RbKAg2Se2 [P4mm] | PET-MAD-S 1.6 (machine-learned potential) | shear modulus (Hill average) 13.46 GPa | Young's modulus (Hill average) 34.74 GPa | elastic constant C11 51.99 GPa | elastic constant C12 11.74 GPa | elastic constant C13 20.45 GPa | elastic constant C33 40.09 GPa